First-principles data

HSE06 predicts that N-site C complexed with Al-site Be in AlN (charge +1, spin 1/2, about Cs symmetry, nucleus: Al with 3 N at 1.85 to 1.91 Å and 1 C at 2.23 Å, 2.23 Å from the atom with the most spin, mean of 2 alike) (remark: this charge is never the stable one) has a ²⁷Al CQ of 12.5 MHz, a ηQ of 0.59, a N↑ − N↓ in the atom's Voronoi cell of 0.062 electrons, a local s-channel spin population (PAW-sphere projection) of 0.007 electrons, a PAW-sphere p spin population of the atom of 0.021 electrons and a d contribution to the site's PAW-sphere spin magnetisation of 0.008 electrons. r2SCAN+rVV10 gives the etch step (*Si)3Si(OH) + HF(g) + HF(g) → (*Si)3SiF + HF(g) + H2O(g) (HF replacing OH, with a second HF as the proton's relay) on (111)-oriented Si with 100% of its top-layer atoms carrying one OH apiece (1.15 nm² cell) (remark: its k-points omit Γ, so the gap may be too wide) a theoretical E_gap (thin slab, incl. surface states, before reaction) of 1.30 eV, a theoretical transition-state bandgap of the thin slab with surface states of 1.32 eV and a theoretical Eg (thin slab with surface states, after the step, any gaseous product desorbed) of 1.30 eV.